YNi4Cu (space group P-6m2) by r²SCAN -> cell volume per atom 13.4 Å^3/atom
Cd2P2O7 (space group C2/m) by r2SCAN+D4 -> net magnetization 0.00 μ_B/atom
hexagonal SrKSb (space group P6₃/mmc), hydrogen interstitial defect by r2SCAN+rVV10, against HSE06's band edges -> depth of the donor charge transition level from the CBM 0.79 eV, interstitial hydrogen acceptor energy EA − EV 0.28 eV, depth of the deepest CTL from the closest band edge 0.28 eV
tetragonal La₂Sb(112) slab (space group I4/mmm) by GGA-PBE -> E_surf 0.71 J m⁻²
Rh6Ir4Pt (space group C2/m) by r²SCAN -> formation energy -0.03 eV atom⁻¹
tetragonal CdCa₂N₂ (space group I4/mmm) by r2SCAN+rVV10 -> bulk modulus 86 GPa, shear modulus 48 GPa, modulus of elasticity in tension 121 GPa
3-fold coordinated vacancy in 5-nm-thick HfO₂ on 2.6-nm-thick SiO₂ by VASP (HSE06 single points, Freysoldt) -> binding energy (BE) 0.000 eV, MW 5.18 V, log10 of the retention time in seconds 3.48, log₁₀ of the erasing time in s -1.10
trigonal GaEuSiH (space group P3m1) by r²SCAN -> cell volume per atom 17.4 Å^3/atom